Experimentally, ZnSe (F-43m) has a band gap of 2.69 eV. ZnSe was studied in r2SCAN+D3(BJ), where its theoretical band gap equals 1.94 eV.